Simulation summary

Q: What does DFT (r2SCAN) give for Ba$_3$Au$_4$Ge$_4$ in #71?
A: The G is 25.7 GPa, the elastic modulus is 67.5 GPa, the Poisson's ratio is 0.31, the calculated density is 8.78 g cm⁻³, the bulk modulus under hydrostatic loading is 60.0 GPa and the elastic anisotropy index Aᵁ is 0.16.